Q: What does GGA-PBEsol give for Co4Ni3Pt8 (I4/mmm) (remark: the magnetic order is undecided)?
A: The largest atom-resolved magnetic moment is 1.95 Bohr magnetons, the volume magnetization μ0M is 0.73 T, the abs(P(EF)) is 53 % and the magnetic energy difference ΔE = E_other − EFM (lowest-energy other order) is 3 meV per magnetic atom.

Q: What does r²SCAN give for FeHf₃Mo₁₇NiS₃₉ (#1)?
A: The largest atom-resolved magnetic moment is 3.27 Bohr magnetons, the volume magnetization μ0M is 0.00 T, the abs(P(EF)) is 0.00 % and the magnetic energy difference ΔE = E_other − EFM (lowest-energy other order) is -5.7 meV per magnetic atom.

Task: estimate the r²SCAN result for G-phase Fe₆Ni₁₆Si₇.
Answer: largest atom-resolved magnetic moment 3.29 Bohr magnetons, volume magnetization μ0M 0.80 T, abs(P(EF)) 13 % and magnetic energy difference ΔE = E_other − EFM (lowest-energy other order) 14 meV per magnetic atom

Task: estimate the r²SCAN+U+rVV10 result for FeReO5 (P4/n).
Answer: largest atom-resolved magnetic moment 3.77 Bohr magnetons, volume magnetization μ0M 0.00 T and magnetic energy difference ΔE = E_other − EFM (lowest-energy other order) -40 meV per magnetic atom

Task: estimate the r²SCAN result for BaMn4FeGe2Sb (P4/mmm) (remark: the magnetic order is undecided).
Answer: largest atom-resolved magnetic moment 3.65 Bohr magnetons, volume magnetization μ0M 0.00 T, abs(P(EF)) 0.00 % and magnetic energy difference ΔE = E_other − EFM (lowest-energy other order) -2 meV per magnetic atom

Task: estimate the r²SCAN result for Cu₂Fe₁₃Si₄ (#63).
Answer: largest atom-resolved magnetic moment 2.85 Bohr magnetons, volume magnetization μ0M 1.65 T, abs(P(EF)) 33 % and magnetic energy difference ΔE = E_other − EFM (lowest-energy other order) 28 meV per magnetic atom

Task: estimate the r²SCAN+U result for GaMo₇O₄₈PSi₁₅ (#1) (remark: the magnetic order is undecided).
Answer: largest atom-resolved magnetic moment 1.08 Bohr magnetons, volume magnetization μ0M 0.14 T and magnetic energy difference ΔE = E_other − EFM (lowest-energy other order) -4.9 meV per magnetic atom

Q: What does r²SCAN give for GaMnPdRh (#11)?
A: The largest atom-resolved magnetic moment is 4.01 Bohr magnetons, the volume magnetization μ0M is 0.00 T, the abs(P(EF)) is 0.00 % and the magnetic energy difference ΔE = E_other − EFM (lowest-energy other order) is -34 meV per magnetic atom.

Q: What does GGA-PBEsol give for 6H-Ba₃Fe₂O₉Te (remark: the magnetic order is undecided)?
A: The largest atom-resolved magnetic moment is 3.42 Bohr magnetons and the volume magnetization μ0M is 0.00 T.

Q: What does r²SCAN give for Be8Hf9N18 (Cm) (remark: the magnetic order is undecided)?
A: The largest atom-resolved magnetic moment is 0.20 Bohr magnetons, the volume magnetization μ0M is 0.00 T and the abs(P(EF)) is 0.00 %.

Task: estimate the r²SCAN result for TaMnB (Pnma).
Answer: largest atom-resolved magnetic moment 1.90 Bohr magnetons, volume magnetization μ0M 0.00 T, abs(P(EF)) 0.00 % and magnetic energy difference ΔE = E_other − EFM (lowest-energy other order) -5 meV per magnetic atom

Q: What does r²SCAN give for C₈Hf₁₀PdS₄ (#10) (remark: the magnetic order is undecided)?
A: The largest atom-resolved magnetic moment is 0.29 Bohr magnetons, the volume magnetization μ0M is 0.00 T, the abs(P(EF)) is 0.00 % and the magnetic energy difference ΔE = E_other − EFM (lowest-energy other order) is -1 meV per magnetic atom.

Q: What does r²SCAN+rVV10 give for Ca₂LaNi₅ (#164) (remark: the magnetic order is undecided)?
A: The largest atom-resolved magnetic moment is 0.40 Bohr magnetons, the volume magnetization μ0M is 0.03 T, the abs(P(EF)) is 9 % and the magnetic energy difference ΔE = E_other − EFM (lowest-energy other order) is -2 meV per magnetic atom.

Q: What does r²SCAN give for Nb₅O₂₄Sc₆Ti (#2) (remark: the magnetic order is undecided)?
A: The largest atom-resolved magnetic moment is 0.68 Bohr magnetons, the volume magnetization μ0M is 0.03 T and the magnetic energy difference ΔE = E_other − EFM (lowest-energy other order) is 0.0 meV per magnetic atom.

Task: estimate the r²SCAN result for Ag₇CuGa₇MnO₈S₈ (#1) (remark: the magnetic order is undecided).
Answer: largest atom-resolved magnetic moment 3.33 Bohr magnetons, volume magnetization μ0M 0.08 T and magnetic energy difference ΔE = E_other − EFM (lowest-energy other order) 0.0 meV per magnetic atom

Q: What does r²SCAN give for Mn3InB (Pm-3m)?
A: The largest atom-resolved magnetic moment is 3.20 Bohr magnetons, the volume magnetization μ0M is 1.63 T, the abs(P(EF)) is 25 % and the magnetic energy difference ΔE = E_other − EFM (lowest-energy other order) is 63.3 meV per magnetic atom.

Task: estimate the r²SCAN result for Cu₂₁Mn₃O₃₂P₅Si₃ (#143).
Answer: largest atom-resolved magnetic moment 3.98 Bohr magnetons, volume magnetization μ0M 0.00 T and magnetic energy difference ΔE = E_other − EFM (lowest-energy other order) -2 meV per magnetic atom

Task: estimate the r²SCAN result for MnFe4Co6Si (Immm).
Answer: largest atom-resolved magnetic moment 3.35 Bohr magnetons, volume magnetization μ0M 2.13 T, abs(P(EF)) 62 % and magnetic energy difference ΔE = E_other − EFM (lowest-energy other order) 134 meV per magnetic atom

Q: What does GGA-PBEsol give for MnNb2O3 (P4/mmm)?
A: The largest atom-resolved magnetic moment is 2.64 Bohr magnetons, the volume magnetization μ0M is 0.00 T, the abs(P(EF)) is 0.00 % and the magnetic energy difference ΔE = E_other − EFM (lowest-energy other order) is -45 meV per magnetic atom.

Q: What does r²SCAN+U give for Cu2As2O7 (C2/c)?
A: The largest atom-resolved magnetic moment is 0.75 Bohr magnetons, the volume magnetization μ0M is 0.00 T and the magnetic energy difference ΔE = E_other − EFM (lowest-energy other order) is -16 meV per magnetic atom.

Q: What does GGA-PBEsol give for Eu4Hf13N21 (C2/m) (remark: the magnetic order is undecided)?
A: The largest atom-resolved magnetic moment is 6.14 Bohr magnetons, the volume magnetization μ0M is 0.61 T, the abs(P(EF)) is 98 % and the magnetic energy difference ΔE = E_other − EFM (lowest-energy other order) is 1 meV per magnetic atom.

Task: estimate the r²SCAN+U result for Fe₁₁O₃₂P₇V₂ (#1).
Answer: largest atom-resolved magnetic moment 3.50 Bohr magnetons, volume magnetization μ0M 0.02 T and magnetic energy difference ΔE = E_other − EFM (lowest-energy other order) -14.7 meV per magnetic atom

Task: estimate the r²SCAN result for Fe4Co5 (I4/mmm).
Answer: largest atom-resolved magnetic moment 2.96 Bohr magnetons, volume magnetization μ0M 2.36 T, abs(P(EF)) 58 % and magnetic energy difference ΔE = E_other − EFM (lowest-energy other order) 225 meV per magnetic atom

Q: What does r²SCAN+U give for AuLa₇Ni₈O₃₂ (#1)?
A: The largest atom-resolved magnetic moment is 0.97 Bohr magnetons, the volume magnetization μ0M is 0.00 T and the magnetic energy difference ΔE = E_other − EFM (lowest-energy other order) is -5 meV per magnetic atom.

Q: What does r²SCAN give for Si₅Y₈ (#140) (remark: the magnetic order is undecided)?
A: The largest atom-resolved magnetic moment is 0.15 Bohr magnetons, the volume magnetization μ0M is 0.07 T, the abs(P(EF)) is 17 % and the magnetic energy difference ΔE = E_other − EFM (lowest-energy other order) is 2 meV per magnetic atom.

Task: estimate the r²SCAN result for Cr₆InTe₈ (#164).
Answer: largest atom-resolved magnetic moment 3.77 Bohr magnetons, volume magnetization μ0M 0.69 T, abs(P(EF)) 78 % and magnetic energy difference ΔE = E_other − EFM (lowest-energy other order) 71 meV per magnetic atom

Task: estimate the r²SCAN result for Gd2Si2O7 (P21/c) (remark: the magnetic order is undecided).
Answer: largest atom-resolved magnetic moment 6.88 Bohr magnetons and volume magnetization μ0M 0.00 T

Task: estimate the r²SCAN result for P₄Rh₄U₃ (#71).
Answer: largest atom-resolved magnetic moment 2.00 Bohr magnetons, volume magnetization μ0M 0.00 T, abs(P(EF)) 0.00 % and magnetic energy difference ΔE = E_other − EFM (lowest-energy other order) -9 meV per magnetic atom

Task: estimate the r²SCAN result for MgMnW3N5 (P3m1).
Answer: largest atom-resolved magnetic moment 3.86 Bohr magnetons, volume magnetization μ0M 0.00 T, abs(P(EF)) 0.00 % and magnetic energy difference ΔE = E_other − EFM (lowest-energy other order) -197 meV per magnetic atom

Task: estimate the r²SCAN result for Ce3Si6N11 (P4bm).
Answer: largest atom-resolved magnetic moment 0.95 Bohr magnetons, volume magnetization μ0M 0.14 T and magnetic energy difference ΔE = E_other − EFM (lowest-energy other order) 1 meV per magnetic atom

Task: estimate the r²SCAN+rVV10 result for GdIn13Se21 (P1) (remark: the magnetic order is undecided).
Answer: largest atom-resolved magnetic moment 6.98 Bohr magnetons, volume magnetization μ0M 0.09 T and magnetic energy difference ΔE = E_other − EFM (lowest-energy other order) 0.0 meV per magnetic atom

Q: What does r²SCAN+U+rVV10 give for B₂Cu₂O₅ (#12)?
A: The largest atom-resolved magnetic moment is 0.74 Bohr magnetons, the volume magnetization μ0M is 0.00 T and the magnetic energy difference ΔE = E_other − EFM (lowest-energy other order) is -15 meV per magnetic atom.